Calculated properties

- Mo(N(CH3)2)4 adsorbed on Mo(110) precovered with 5.7 CH3 per nm², 1.75 nm² cell: RPBE//rev-vdW-DF2 (remark: the same calculation in rev-vdW-DF2 missed its lab check on clean surfaces; an adsorbed state may be short-lived) weakening of adsorption relative to the clean surface (positive if weaker) 3.99 eV
- gaseous Cr(CO)5(CNMe)⁻, doublet, in loosely held pieces, anion of: pentacarbonyl(methyl isocyanide)chromium: ωB97X-D3(BJ) net Hirshfeld charge on the Cr atom 0.14 e, Hirshfeld spin population ρ_spin(Cr) 0.31
- organosilicate glass (SiCOH) with CH2 as a quarter of its bridges (modelled as Si32C16O48H32), reaction Si-C + HBr → Si-Br + H-C of one molecule with one Si-C bond, at one 1.84 Å bond picked as typical, with the attacked Si bonded to 3 O and 1 C, and the leaving C to 2 H and 2 Si at angles of 110°, 110° and 110° to the bond, in the product: r²SCAN+rVV10 (remark: the glass is a bond-switching model) Si–C distance (attacked atom to leaving atom) 3.59 angstrom, interatomic distance from the attacked Si center to the Br of the reacting molecule 2.25 angstrom, distance d(Br–H) between the molecule's Br and the H being transferred 3.23 angstrom, leaving C–transferred H separation 1.10 angstrom
- an extra Cr atom in amorphous InGaZnO4, Fermi level at mid-gap: HSE06 on r²SCAN geometries (remark: not checked against measurements; a learned potential made the glass) preferred charge state 3 e
- amorphous indium gallium oxide with an atomic In:Ga ratio of 1:2, In atom (bonded to 6 O; 3.31 Å from the defect) at interstitial H (charge -1; as H on metal; nearest metals Ga at 1.7 Å, In at 1.9 Å, Ga at 3.0 Å, Ga at 3.3 Å and In at 3.3 Å): LAK on r²SCAN geometries (remark: such values missed their lab check, which had only other elements; a learned potential made the glass; usually not the lowest form at this charge) ¹¹⁵In quadrupolar coupling constant C_Q -298 MHz
- reaction CH2C(O)CHC(CH2)O* + O* → CH2C(O)CHC(CH)O* + OH* on the Ir(100) surface: harmonic transition-state theory on RPBE//rev-vdW-DF2 log10 of the forward rate constant in site⁻¹ s⁻¹ at 200 °C and unit coverages 1.4, log10 of the forward rate constant in site⁻¹ s⁻¹ at 300 °C and unit coverages 3.4, log10 of the forward rate constant in site⁻¹ s⁻¹ at 400 °C and unit coverages 4.9, log10 k_b (s⁻¹ per site, unit coverages) at 300 °C 2.0
- monoclinic Ga2O3, Si–Al defect pair (Si_{Ga}–Al_{Ga}), charge +1, at a 6-fold site of Ga and a 4-fold site of Ga, Cs symmetry, local vibrational mode: the 2nd highest of 4: HSE06 at r²SCAN's lattice (remark: its lab check passed, but had no case like this) harmonic vibrational frequency 890 cm⁻¹
- α-cristobalite SiO2(101) slab bearing 4.9 single silanols (≡Si-OH) per square nanometer of surface, band of the antisymmetric deformation of CH3 bonded to O (2 modes per cell) at the reacting site after the step O-H* + Hf(MeCp)2Me(OMe) → O-Hf(MeCp)Me(OMe)* + MeCpH, cell area 1.6 nm²: r²SCAN+rVV10 (remark: not checked against measurements; the product may have lower forms) infrared band strength per cell for out-of-plane polarisation 2.4 km/mol
- hydroxylated m-HfO2(-111) with terminal and bridging OH coverages of 2.3 and 2.3 nm⁻², surface O atom (bonded to Hf, and to Hf of the adsorbate; level with the adsorbate-free surface's top heavy atom) beside the adsorbed product of the step O-H* + O-Hf(OtBu)3* → (O)2Hf(OtBu)2* + tBuOH (earlier: Hf(OtBu)4 binds at O-H and loses OtBu as tBuOH), at a coverage of 0.76/nm²: r²SCAN+rVV10 (remark: the product may have lower forms) d_O-Hf 2.00 angstrom, O–Hf bond length to the adsorbate 1.92 angstrom
- amorphous indium zinc oxide with an atomic In:Zn ratio of 2:1, In atom (bonded to 6 O; 3.64 Å from the defect) at interstitial H (charge -1; as H on metal; nearest metals Zn at 1.7 Å, In at 2.0 Å, Zn at 2.5 Å, In at 3.1 Å and In at 3.3 Å): DFT-r2SCAN (remark: such values missed their lab check, which had only other elements; a learned potential made the glass; usually not the lowest form at this charge; includes a lasting rearrangement of the glass) ¹¹⁵In quadrupolar coupling constant C_Q -258 MHz, quadrupolar asymmetry 0.82
- β-Si3N4(0001) functionalized with 6.0 F/nm² and 6.0 NH/nm², one impact of a neutral 50 eV Ar atom, incident along the surface normal, on a trajectory passing 0.15 Å from the H atom 0.7 Å above the top and 0.52 Å from the N atom 0.2 Å below the top, substrate at 0 K, at the moment of maximum force on the projectile: r²SCAN molecular dynamics (remark: one trajectory, not a mean) force F exerted on the projectile 26.3 eV/Å, distance r from the incident particle to the nearest H atom 1.45 angstrom, projectile depth coordinate measured from the host's highest atom (positive into the solid) -1.27 angstrom, kinetic energy carried by the projectile 32.12 eV
- Si(100)-(2×1):H,OH with one of each on every dimer and all OH along the same edge of the row, N atom (in a molecule with no bond to the surface; bonded to N and C; accepting an H bond from O) of intact adsorbed benzotriazole, at a coverage of 0.85/nm²: r²SCAN ΔSCF on r²SCAN+rVV10 geometries (remark: its lab check passed, but had no case like this; the surface is metastable, as it has a lower form; less sure, as electrons probably drifted into a level that the hole pulls down) N 1s core ionization energy (relative to the vacuum level of the surface with no adsorbate, calibrated using one experimental peak) 404.90 eV
- Pd2Al3 in P-3m1, free-standing 1.48 nm thick (11-20) film, 7 atomic layers, 300 K, current along [0001]: PBEsol on rescaled r²SCAN geometries (remark: not checked against measurements) ballistic conductance normalised to width 10.4 G₀/nm, ballistic conductance per unit cross-sectional area 0.549 ×10¹⁵ S/m², ballistic conductance per area normalized to the bulk value 1.19, CRTA conductivity divided by the bulk value at identical τ 0.927
- combined attack of HF and H3O⁺ on an AlF2(H2O)-OAl(OH)2(H2O) cluster representing Al2O3 with Al–O bond rupture in aqueous medium, extra explicit H2O: 3, etchant: 1 mol/L, preassociated, pathway: metal binds incoming ligand first: ωB97M-V/SMD//B3LYP-D4 (remark: this method missed its lab check; the metal has fewer neighbors than in many solids, so may react far more easily than its film; the metal may hold too few waters; ωB97M-V's barriers on metals are below measured ones; forms with a further bridge, which can be much lower, were left out) ΔG‡(25 °C, largest rise from reactants or any earlier minimum) 42.9 kJ/mol, per-bond log10 TST rate (rate in s⁻¹) for 1 M preassociated etchant at T = 25 °C 5.3
- amorphous form of In2O3, O atom (of a hydroxyl; neighbours In at 2.23 Å (which has 7 O), In at 2.24 Å (6 O), In at 2.52 Å (5 O); H at 0.967 Å; 0.97 Å from the defect) at interstitial H (charge -1; as a hydroxyl; nearest metals In at 2.5 Å, In at 2.7 Å, In at 2.9 Å, In at 2.9 Å and In at 3.1 Å): DFT-r2SCAN (remark: such values missed their lab check; a learned potential made the glass; the structure isn't a minimum in HSE06; it may ionize in a larger cell; metals trap two of the electrons, and in HSE06 such forms are almost never as stable as charge +1) ¹⁷O quadrupolar coupling constant C_Q -6.87 MHz, quadrupolar asymmetry 0.45
- Ge(100)-(2×1) with coadsorbed SH and H (one pair per dimer, all SH along one edge of the dimer row), loss peak (mostly the Ge-H stretch of GeH bonded to three Ge; the lower in wavenumber of 2 such) in the infrared difference spectrum (after less before, reacting groups only, field normal to the surface, 20 cm-1 line width) of the step S-H* + HfCl4 → S-HfCl3* + HCl, cell area 1.3 nm²: r²SCAN+rVV10 (remark: the product may have lower forms) harmonic frequency 2057 cm⁻¹
- stibnite Sb2S3, As at an interstitial site: r²SCAN+rVV10 with HSE06 band edges (remark: a lower state may be missing) ε(+3/+1) − E_v 0.89 eV, E_c − ε(+3/+1) 0.93 eV, ε(+1/−1) − E_v 1.11 eV, E_c − ε(+1/−1) 0.72 eV, ε(−1/−3) − E_v 1.43 eV, E_c − ε(−1/−3) 0.40 eV
- the gas-phase protolysis Nb(CH3)3Cl2 + N2H4 → Nb(NH2NH)(CH3)2Cl2 + CH4: r²SCAN-D4//ωB97X-D3(BJ) (remark: the same calculation in ωB97M-V missed its lab check on activation energies) activation enthalpy at 298 K relative to the separated reactants on the singlet surface -1.0 kJ/mol
- Pb substituting for Al at the Σ7 (321)[-111] symmetric tilt grain boundary in fcc Al, one Pb atom per 0.30 nm² of boundary, pulled along its normal at 0 K with the lateral lattice held, 52-site bicrystal 4.9 Å across at its narrowest with boundaries 14 Å apart: DFT-PBEsol (remark: not checked against measurements; the boundary with Pb rearranged before its highest stress) relative difference in ideal tensile strength (segregated minus clean boundary) -20.8 %
- clean RuAl(110) surface, ordered monolayer of the thiol C7H8S (R-SH → RS* + ½ H2, R = benzyl): BEEF-vdW on rev-vdW-DF2 geometries (remark: this kind of calculation missed its lab check; r2SCAN+rVV10's magnetism here may be an artefact; at one density or more, a ring has leant over, and binds through its carbons) preferred areal density based on per-molecule energy (3.19 versus 3.99) 3.99 molecules/nm²
- O interstitial near the SiO2/4H-SiC(1-100) interface, 4.7 Å from interface 2 on the a-SiO2 side, q = 0: 1 O + 1 Si neighbours, q = -2: 2 Si neighbours: DFT-r2SCAN (remark: one site in one model; the same calculation in HSE06 missed its lab check) U_eff = E(q+1) + E(q−1) − 2E(q) at q = -1 0.31 eV
- amorphous 1:3:6 indium-gallium-zinc oxide, Zn atom (bonded to 3 O and 1 H; to 4 O without the defect; 1.72 Å from the defect) at an O vacancy holding two H (charge +2; as one H on metal and a hydroxyl; the missing O was bonded to 1 Ga and 3 Zn; nearest metals Ga at 1.6 Å, Zn at 2.1 Å, Zn at 2.1 Å, Zn at 2.6 Å and In at 3.4 Å): DFT-r2SCAN (remark: not checked against measurements; a learned potential made the glass; without the cell's charged background, about 0.2 eV higher per unit of positive charge; with the core hole its sign may differ) initial-state Zn 1s core-level binding energy shift relative to the Zn average in the defect-free film 0.77 eV, initial-state chemical shift of the Zn 1s XPS binding energy from the same atom's defect-free value 0.74 eV
- (110) facet of NiF2, reaction Ni(py)2* + 2 F* → Ni vacancy + NiF2(py)2(g) (py = pyridine) at a top Ni atom (originally bonded to 5 F), 1.20 nm² surface cell: RPBE//r²SCAN+rVV10 (remark: not checked against measurements; a state may be metastable; a structure isn't fully relaxed; another spin state is close in energy) desorption energy (E_des) of the etch product 1.35 eV
- HfO2/SiO2 gate stack on Si0.75Ge0.25(001) biaxially strained to Si, Si atom (bonded to 1 P at 2.33 Å, 2 Si at 2.37 to 2.39 Å and 1 Ge at 2.41 Å; bonded to the added P; 4.5 Å into the Si0.75Ge0.25 from the Si0.75Ge0.25/SiO2 interface at the channel's upper face) at P on Si's site with added H (charge 0; 1.9 Å into the Si0.75Ge0.25 from the Si0.75Ge0.25/SiO2 interface at the channel's upper face) in a stack: r²SCAN ΔSCF on HSE06 geometries (remark: atoms' shifts narrowly missed their lab check; one small model of the interface; the alloy is an ordered stand-in; the frozen core made Si's shifts 12% too large in test molecules) Si 2p binding energy shift referenced to the average in the interior of defect-free Si0.75Ge0.25 0.67 eV
- aqueous cleavage of the Si-C bond of Si(OH)3-C6H5 (a cluster model of a low-k film, as made or after a plasma) by OH⁻, 3 extra explicit H2O, [etchant] = 1 M, associative pathway: ωB97M-V/C-PCM//B3LYP-D4 (remark: this method missed its lab check) ΔG of the reactant complex vs. separated reactants (25 °C) -15.2 kJ/mol, G(TS1) − G(separated reactants) for Si–O formation at 25 °C 36.4 kJ/mol, ΔG(INT) vs. separated reactants (adduct, 25 °C) 18.4 kJ/mol, Gibbs free energy of TS2 (Si–C bond cleavage with H transfer) relative to the separated reactants at 25 °C 94.6 kJ/mol, ΔG_PC relative to isolated reactants (T = 25 °C) -105.1 kJ/mol
- As substituted for Si at the (211) twin boundary of C11b-type WSi2, Si substitutional site, 1.2 Å off the boundary plane, 1 solute/0.85 nm²: DFT-r2SCAN (remark: not checked against measurements) energy of the segregated solute minus that of the solute on a substitutional site in bulk WSi2 -0.50 eV
- an extra Cl atom in amorphous Ta50C25N25, mean over cells, without zero-point energy: DFT-r2SCAN (remark: not checked against measurements; for H in metallic glasses such barriers are mostly above the measured ones; a learned potential made the glass) activation energy for permeation per atom relative to Cl2 gas 3.88 eV
- clean MgO(100) surface, one impact of a neutral 25 eV Ar atom, incident along the normal, aimed at a point 0.1 Å from the middle of the widest gap between the top atoms, on a line that passes 1.40 Å from O at the top and 1.45 Å from Mg at the top, slab at 0 K, depths below the host's highest atom, negative above it: r²SCAN molecular dynamics (remark: the total energy wasn't well conserved; one trajectory, not a mean) slab KE at t = 1.2 fs 0.00 eV, slab KE at t = 7.1 fs 0.00 eV, slab KE at t = 13 fs 0.00 eV, slab KE at t = 19 fs 0.04 eV, slab KE at t = 25.5 fs 1.01 eV, slab KE at t = 28.6 fs 2.96 eV
- WC in P-6m2, hexagonal, vacancy-mediated migration of Fe, C sublattice, paired with V_C, rich limits at the elemental references or the onset of spontaneous vacancy formation, other compounds not considered: optB86b-vdW on r²SCAN geometries (remark: the same calculation in r2SCAN missed its lab check; an upper bound; a lower path may be missing; diffusion in real samples may be far faster) activation energy for diffusion including vacancy formation in the tungsten-rich limit 3.84 eV, activation energy for diffusion including vacancy formation in the carbon-rich limit 4.33 eV
- Al4Sb3As in P-43m, cubic, Zr substitutional on Al, atomically ordered alloy: DD-RSH-CAM (remark: this method missed its lab check on levels) E_ZPL (hole capture, initial charge 0) 0.88 eV, lattice relaxation energy for hole capture by the 0 charge state 0.09 eV, luminescence band maximum for radiative capture of a hole by the defect with charge 0 0.80 eV, PL FWHM (300 K, hole capture, initial charge 0) 0.16 eV
- baddeleyite (ZrO2), Be substitutional on Zr, charge -1, spin 1/2, about C1 symmetry, nucleus: Zr with 7 O at 2.03 to 2.38 Å, 2.12 Å from the atom with the most spin: PBEsol on HSE06 geometries (remark: this charge is never the stable one; the isotropic part lacks core polarization) axial hyperfine parameter b of ⁹¹Zr (defined by A∥ = a + 2b) -2.01 MHz
- gas-phase adduct of RuF5 with HCl preceding protonolysis to RuClF4 and HF, total spin 3/2: ωB97X-D3(BJ) entropy relative to the separated reactants at 298 K and 1 bar -126.7 J/(mol K), net Hirshfeld charge on the first reactant moiety -0.27 e, total spin population on the atoms of the first reactant 3.00